Q: What does a mean-field microkinetic model on RPBE//rev-vdW-DF2 (worse than guessing on published processes) give for Ti5Si3 grown by thermal ALD on Si/Ti-terminated Ti5Si3(0001) with a Ti(CH3CH(CH3)O)4 → SiCl4 → H2 cycle (doses: 10 Pa for 2 s then 100 Pa for 10 s then 100 Pa for 10 s, with 5 s purges) (remark: this model missed its lab check; the model has no sink for the precursor's carbon, so any that stays limits growth; some by-products' volatility is assumed; no growth of Ti5Si3; that may be false, as this functional puts deposition too far uphill)?
A: The net number of Si atoms deposited per unit area per cycle at 100 °C is 0.0065 atoms/nm², the net number of Ti atoms deposited per unit area per cycle at 100 °C is 0.00 atoms/nm², the net number of Si atoms deposited per unit area per cycle at 300 °C is -0.077 atoms/nm² and the net number of Ti atoms deposited per unit area per cycle at 300 °C is -0.13 atoms/nm².